First-principles data

formula; case; theory; remark; Al 2p3/2 core-level binding energy (CLBE, from the surface's pre-adsorption vacuum level, aligned to one measured peak) [eV]
bare α-Al2O3(1-102); "surface Al atom (bonded to 5 O, and to S of the adsorbate; level with the adsorbate-free surface's top heavy atom) beside reacted H2S (split into SH (on Al) and H (on O)), coverage 0.82 per nm²"; HSE06 ΔSCF on r2SCAN+rVV10 geometries; "its lab check passed, but had no case like this; its calibration, in a metal, may not carry over; other products may be lower"; 78.91